Simulation summary

compound & space group & theory & remark & result \\
\hline
hexagonal antiperovskite NaBa3N & - & r2SCAN+rVV10 & - & quadrupole asymmetry parameter for sodium 0.00; electric field gradient V_zz at Ba 14.4 ×10²¹ V/m²; quadrupole asymmetry parameter for barium 0.56; Ba quadrupolar coupling magnitude 82.0 MHz; frequency of the uppermost Ba NQR line 43.1 MHz; electric field gradient V_zz at N -1.28 ×10²¹ V/m² \\
FeGa2Se4 & P-42m & r²SCAN & - & density of states effective mass for electrons 0.41 mₑ; effective density of states in the conduction band at 300 K 6.6e+18 per cm³; energy of the next same-spin conduction band above the lowest conduction band 0.47 eV; valence-band hole effective mass 2.4 mₑ; valence band DOS mass 2.1 mₑ; valence-band effective DOS at 300 K 7.9e+19 per cm³ \\
Ag3Cl2F & I4/mmm & r²SCAN & - & m_h (∥ ab) 0.56 mₑ; hole effective mass along c 43 mₑ \\
Ca2Mn2Si2C & I4/mmm & r2SCAN+rVV10 & metallic, and in good metals electrons carry most of the heat & B/G 1.31; longitudinal speed of sound 6.42 km/s; transverse wave speed c_T 3.95 km/s; average sound speed v_avg 4.36 km/s; T_D 502 K; minimum phonon thermal conductivity 1.2 W m-1 K-1 \\
CaMg2Cu3 & P63/mmc & r²SCAN & - & calculated band gap E_g 0.0 eV \\
Sc6As3PS2 & C2/m & r²SCAN & - & elastic stiffness constant C46 -8.7 GPa \\
SmCuSn & P63/mmc & r²SCAN & - & Sm 5d partial density of states at the Fermi level per eV per Sm atom 0.51; Cu 3d partial density of states at the Fermi level per eV per Cu atom 0.072; Sn 5s partial density of states at the Fermi level per eV per Sn atom 0.005; Sn 5p partial density of states at the Fermi level per eV per Sn atom 0.13 \\
MgTaSn & P4/nmm & r²SCAN & - & ratio of absorption cross-section to particle volume for a small sphere suspended in water at wavelengths of 400 to 700 nm 10 μm²/μm³; ratio of absorption cross-section to particle volume for a small sphere suspended in water at wavelengths of 700 to 1350 nm 6.2 μm²/μm³ \\
Ir2PtGe4 & C2/m & r²SCAN & - & average partial charge on iridium by Bader partitioning -0.74 e; average partial charge on platinum by Bader partitioning -0.80 e; average partial charge on germanium by Bader partitioning 0.57 e \\
Rb2NiRh3F12 & R-3m & HSE06 & - & calculated band gap E_g 0.0 eV \\
orthorhombic perovskite LuCoO3 & - & r2SCAN+U & - & band-gap shift per unit pressure 4.3 meV/GPa; calculated volumetric deformation potential of the energy gap -0.99 eV; calculated V(∂E_g^dir/∂V) -0.24 eV; K 230 GPa \\
EuSnTeO6 & P312 & r²SCAN & - & ω_p 0.78 eV; √⟨v_F²⟩ 0.91 ×10⁵ m/s; product of resistivity and mean free path 133 ×10⁻¹⁶ Ω m²; plasma frequency along the direction where it is lowest 0.66 eV; Drude plasma energy (maximum over directions) 0.83 eV; product of resistivity and electron mean free path along the most favourable axis 123 ×10⁻¹⁶ Ω m² \\